HgCu2O2 [P41212] (temperature: 300) was studied in Boltzmann equation in PET-MAD, on a structure that the potential relaxed and DFT didn't, where its share of the lattice thermal conductivity that is tunnelling between modes at 300 K by the Boltzmann equation in a learned potential equals 18.77 %, its share of the heat-carrying phonons' scattering that is by four-phonon collisions at 300 K by the Boltzmann equation in a learned potential equals 15.6 %, its free path beyond which half of the heat is carried at 300 K by the Boltzmann equation in a learned potential equals 7.8 nm, its lattice thermal conductivity along a at 300 K by the Boltzmann equation in a learned potential equals 1.40 W/(m K), its lattice thermal conductivity along b at 300 K by the Boltzmann equation in a learned potential equals 1.40 W/(m K) and its lattice thermal conductivity along c at 300 K by the Boltzmann equation in a learned potential equals 2.36 W/(m K).